[LDA] tetragonal YGe2 (space group I4/mmm) (remark: doubtful: it includes the strain energy of another functional's geometry): energy relative to the AlB2-type phase = 108.5 meV atom⁻¹